First-principles data

With HSE, we obtain for the (100) surface of Zr2Te (space group C2/m) (22.8 Å film) a calculated band gap of 0.00 eV.